HSE06 on r2SCAN geometries predicts that an O atom (bonded to 2 In and 1 Ga at 1.87 to 2.23 Å) in non-crystalline In–Ga–Zn oxide with [In]:[Ga]:[Zn] = 3:1:2 (defect-free, quenched sample 3) (remark: such values missed their lab check; a learned potential made the glass) has a ¹⁷O quadrupolar coupling constant C_Q of 5.33 MHz.
r2SCAN gives a C vacancy near the interface of SiO2 on the polar faces of 4H-SiC (1.3 Å into the 4H-SiC from interface 1, the Si face, (0001), of 4H-SiC against SiO2, at a site bonded to 4 Si) (remark: one site in one model; a metastable level in HSE06; the same calculation in HSE06 missed its lab check) a thermodynamic charge-state transition energy (-1/-2) measured from the valence band top of 4H-SiC of 2.34 eV.
PBE0-D3(BJ) on r2SCAN+rVV10 geometries gives the reaction Mg-O + H2O → Mg-OH + H-O of one molecule with one Mg-O bond in amorphous-phase MgSiO₃ (at one 1.97 Å bond picked for a low transition state and for a low product, with the attacked Mg bonded to 4 O, and the leaving O to 1 Si and 2 Mg at angles of 91° and 141° to the bond) (remark: not checked against measurements; a learned potential made the glass; other bonds change too; the search is unsure in glasses with a metal) an initial-state energy (molecule next to the bond) referenced to the free gas and the bare glass of -1.50 eV.
r2SCAN gives an O atom (bonded to 1 Ga and 2 Zn; 1.65 Å from the defect) at interstitial H (charge +1; as a hydroxyl; nearest metals Zn at 2.4 Å, Zn at 2.4 Å, In at 2.6 Å, Zn at 2.8 Å and Zn at 2.9 Å) in non-crystalline In–Ga–Zn oxide with [In]:[Ga]:[Zn] = 3:1:1 (remark: such values missed their lab check; a learned potential made the glass) a ¹⁷O quadrupolar coupling constant C_Q of -3.80 MHz and a η (EFG) of 0.70.